{"formula": "Ga2Se2Te", "sg": "I41md, no. 109", "case": "substitutional Ge impurity at the Ga site (Ge_Ga), site fraction 1/16", "xc": "r2SCAN+D3(BJ)-ATM", "net spin moment of the cell [μB]": 1, "largest spin moment on one atom [μB]": 0.209}
{"formula": "AlB2", "sg": "P6/mmm, no. 191", "case": "substitutional Ir impurity at the Al site (Ir_Al), site fraction 1/24", "xc": "optPBE-vdW", "density of states within about 0.4 eV of the Fermi level [states/eV per atom]": 0.144}
{"formula": "Pt9Zn2Sn", "sg": "P4/mmm", "case": "neutral C interstitial, 24-atom cell, from the pure elements", "xc": "r2SCAN+SOC", "remark": "doubtful: it includes the strain energy of another functional's geometry", "formation energy [eV]": 2.44}
{"formula": "Y2CuZnAs2O2", "sg": "P-4m2, no. 115", "xc": "vdW-DF2", "density of states within about 0.4 eV of the Fermi level [states/eV per atom]": 0.217}
{"formula": "ordered Ta0.25Nb0.75W", "sg": "Pmmm, no. 47", "case": "substitutional Mo impurity at the W site (Mo_W) (next to 8 Nb), 25% Mo doping", "xc": "HSE06 hybrid DFT", "density of states within about 0.4 eV of the Fermi level [states/eV per atom]": 0.617}
{"formula": "SrMg2Pt", "sg": "Cmcm", "case": "(001) surface, 8.1 Å film", "xc": "r2SCAN meta-GGA", "density of states within about 0.2 eV of the Fermi level [states/eV per atom]": 0.548}
{"formula": "Cs3FeBr5", "sg": "I4/mcm, no. 140", "xc": "HSE06 hybrid DFT", "remark": "doubtful", "theoretical widest gap near the Fermi level [eV]": 3.411}
{"formula": "MnPt7Ge2", "sg": "I4/mmm, no. 139", "xc": "PBEsol+DMFT", "largest lasting moment of a d shell in the paramagnet [μB]": 4.110, "largest instantaneous moment of a d shell [μB]": 4.196}
{"formula": "CaMg2Cu4", "sg": "I4/mmm, no. 139", "case": "(100) surface, 6.6 Å thick film", "xc": "HSE06 hybrid DFT", "theoretical band gap [eV]": 0.00}
{"formula": "In2GaAl3Sb6", "sg": "Pm", "case": "Si substituting for Sb (site 4 of 6), 1 in 24", "xc": "HSE06 hybrid DFT", "remark": "doubtful", "substitution energy [eV]": 1.32}
{"formula": "ordered Mg0.25Cd0.75HfBi", "sg": "Amm2, no. 38", "xc": "PET-OMat-S (machine-learned potential)", "shear modulus (Hill average) [GPa]": 21.16, "Young's modulus (Hill average) [GPa]": 56.92, "highest zone-centre vibration of the computed cell [cm⁻¹]": 215.5, "energy of mixing from MgHfBi and CdHfBi in the I4/mmm structure [meV/atom]": 0.912, "Poisson's ratio (Hill average)": 0.345, "longitudinal speed of sound in a polycrystal [km/s]": 2.923}
{"formula": "MnIr3Al2", "sg": "P-3m1", "case": "(10-10) surface, 3.7 Å film", "xc": "HSE06 hybrid DFT", "magnetic moment [μB per atom]": 0.76}
{"formula": "Zr2TiMoSe8", "sg": "C2/m, no. 12", "case": "sheet, 1 layer thick", "xc": "r2SCAN+rVV10", "work function [eV]": 5.40}
{"formula": "Si2GeSn", "sg": "I212121", "xc": "HSE03", "theoretical widest gap near the Fermi level [eV]": 0.673, "theoretical gap between filled and empty levels [eV]": 0.673}
{"formula": "CaNiSiGe2", "sg": "I4mm, no. 107", "xc": "DFT (PBEsol)", "lowest optical phonon at the zone centre (negative if imaginary) [cm⁻¹]": 129.0}
{"formula": "OsCd2C6N6", "sg": "P-31m, no. 162", "case": "neutral missing N atom (v_N), 30-atom simulation cell", "xc": "DFT (PBEsol)", "net spin moment of the cell [μB]": 1, "largest spin moment on one atom [μB]": 0.265}
{"formula": "C15 TiCo2", "xc": "HISS", "density of states within about 0.4 eV of the Fermi level [states/eV per atom]": 0.832}
{"formula": "MgLa2NbO6", "sg": "R-3, no. 148", "xc": "HSE06 hybrid DFT", "theoretical band gap [eV]": 0.00}
{"formula": "CaHfV2O8", "sg": "I-4m2, no. 119", "xc": "r2SCAN meta-GGA", "volume [Å³ per atom]": 12.5}
{"formula": "LuSc2CuO6", "sg": "P-1, no. 2", "xc": "HSE06 hybrid DFT", "density [g/cm³]": 6.203, "mean distance to the nearest neighbour [Å]": 1.948, "lattice constant a [Å]": 3.395, "lattice constant b [Å]": 5.225, "lattice constant c [Å]": 6.574, "mean distance from Lu to its 6 nearest neighbours [Å]": 2.207}
{"formula": "CaP3", "case": "(110) film, thickness ≈ 11 Å, As substituted for the outermost P", "xc": "vdW-DF2", "density of states within about 0.2 eV of the Fermi level [states/eV per atom]": 0.432}
{"formula": "Sc5Ru4Pt", "sg": "P4/mmm, no. 123", "xc": "PET-OMat-S (machine-learned potential)", "volume [Å³ per atom]": 16.8}
{"formula": "celestine (SrSO4)", "case": "(001) surface, 10.3 Å thick film", "xc": "HSE06 hybrid DFT", "ionization energy [eV]": 8.14}
{"formula": "Mg3BN3", "sg": "P4/mmm, no. 123", "case": "substitutional Sb impurity at the B site (Sb_B), site fraction 1/8", "xc": "r2SCAN meta-GGA", "largest spin moment on one atom [μB]": 0.141}